At the PBEsol level, spinel Co$_2$NiS$_4$ shows a volume of 14.0 Å³ per atom.
According to PBE, a neutral vacant S site (Va$_{\mathrm{S}}$) (site 1 of 5) in a sheet of ordered Sc$_2$Se$_{0.5}$S$_{2.5}$ (relative to the pure elements, supercell of 30 atoms) has a defect formation energy of 3.11 eV.
According to r2SCAN, Sn$_3$VO$_8$ (space group Immm, #71) has a mean electron mass of 2.96 electron masses.
At the PBEsol level, the (010) surface of LiSrSb (space group Pnma) (4.7 Å film) shows an ionization potential of 3.28 eV.
According to WC, a (110)-cut slab of Cs (approx. thickness 8 Å, Ba instead of the outermost Cs) has a density of states within about 0.2 eV of the Fermi level of 1.937 states/eV per atom.
At the PBE level, beta-Sn$_3$N$_4$ (remark: doubtful) shows a hole mass (harmonic mean over directions) of 3.315 m_e.
According to PBEsol, the (001) face of WGeSi (space group C2/m, #12) (6.0 Å thick film) has a mean distance to the nearest neighbour of 2.594 Å, a distance between the film's outermost nuclei of 4.885 Å and a shortest distance between two atoms of 2.578 Å.
According to HSE06, N substituting for O (next to 1 Ti) in Pb2ZrTiO6 (space group P4mm) (16.7% N) has a calculated widest gap near the Fermi level of 1.519 eV, a calculated gap between filled and empty levels of 0.000 eV, a net spin moment of the cell of 1 μB and a largest spin moment on one atom of 0.611 μB.
At the PBE level, ordered Cd$_{0.75}$Zn$_{0.25}$O (space group C2/m, #12) shows a volume of 12.7 Å³ per atom.
According to PBE, ordered LiTa$_{0.5}$Nb$_{0.5}$O$_3$ (space group R3, #146) has a calculated band gap of 4.15 eV.
According to r²SCAN+rVV10, PbK$_2$P$_3$ (space group R$\bar{3}$m, #166) (remark: doubtful: it includes the strain energy of another functional's geometry) has an energy of mixing from KPb2 and KP2 in the Fd-3m structure of -31.09 meV/atom.
According to LDA, the (001) face of c-Si (H-passivated thin film, t = 5.4 Å) has an ionization potential of 5.45 eV.
At the AM05 level, Cu$_2$ScN$_2$Cl (space group P$\bar{6}$m2, #187) (remark: doubtful: it includes the strain energy of another functional's geometry) shows an energy of formation of -0.40 eV per atom.
At the rev-vdW-DF2 level, a neutral Mo-on-W antisite (next to 6 Te) in WMoS2Te2 (space group P3m1) (36-atom cell) shows a calculated gap between filled and empty levels of 0.000 eV.
At the MACE-MPA-0 (machine-learned potential) level, AlScY$_2$O$_6$ (space group R3, #146) shows an elastic constant C44 of 79.75 GPa, a Poisson's ratio (Hill average) of 0.262, a longitudinal speed of sound in a polycrystal of 7.089 km/s, a transverse speed of sound in a polycrystal of 4.027 km/s and an elastic Debye temperature of 583.1 K.
Measurements on SnO2 (P42/mnm) find an ionisation energy of 7.9 eV (valence band maximum relative to vacuum). At the r2SCAN level, the (0001) face of SnO$_2$ (space group P3$_1$21, #152) (8.3 Å thick film) shows an ionization potential of 7.73 eV.